Computed values

crystal & space group & method & spontaneous polarization [μC/cm²] \\
\hline
Rb2NaAlBi2 & Ibam & r²SCAN+rVV10, at 0 K, by one route & 0.0 \\